First-principles data

Q: What does PBEsol on HSE06 geometries give for interstitial Nb in diamond cubic Si (Fd-3m) (charge +1, spin 1, about C3v symmetry, nucleus: Nb with 10 Si at 2.44 to 2.81 Å, part of the defect and with the most spin) (remark: transition-metal guests' couplings missed their lab check; sensitive to the k-mesh; much of the isotropic part may be the PAW potential's error; the PAW potential put a test molecule's isotropic part far off; the orbital term is left out, and may be large)?
A: The isotropic ⁹³Nb hyperfine coupling a is -20.9 MHz.